First-principles data

glassy Ga2O3, Ga atom (neighbours O at 1.86, 1.87, 1.97 and 2.01 Å; H at 1.69 Å; nearest metal Ga at 2.94 Å; 1.69 Å from the defect) at an O vacancy holding one H (charge 0; as H on metal; the missing O was bonded to 3 Ga; nearest metals Ga at 1.6 Å, Ga at 2.0 Å, Ga at 2.1 Å, Ga at 3.3 Å and Ga at 3.4 Å) / r2SCAN (remark: not checked against measurements; a learned potential made the glass; this method's Ga and In couplings were 30 to 70% too small in two measured radicals; the isotropic part lacks core polarization; this form is never the stable one in HSE06) / ⁶⁹Ga Fermi-contact hyperfine constant 788 MHz / principal value of A(⁶⁹Ga) with the smallest magnitude 758 MHz / principal value of A(⁶⁹Ga) with the second-largest magnitude 760 MHz / ⁶⁹Ga hyperfine coupling Azz (largest-magnitude principal value) 846 MHz
amorphous InGaZnO4, Ga atom (neighbours O at 1.83, 1.85, 1.85 and 1.94 Å; nearest metal Zn at 2.86 Å; 4.21 Å from the defect) at an O vacancy holding two H (charge +1; as H2; the missing O was bonded to 2 In and 1 Ga; nearest metals In at 2.1 Å, Ga at 2.3 Å, In at 3.0 Å, Ga at 3.7 Å and Ga at 3.8 Å) / LAK on r2SCAN geometries (remark: not checked against measurements; a learned potential made the glass; it may ionize in a larger cell; the isotropic part lacks core polarization; this form is never the stable one in HSE06) / ⁶⁹Ga Fermi-contact hyperfine constant 119 MHz / principal value of A(⁶⁹Ga) with the smallest magnitude 116 MHz / principal value of A(⁶⁹Ga) with the second-largest magnitude 116 MHz / ⁶⁹Ga hyperfine coupling Azz (largest-magnitude principal value) 123 MHz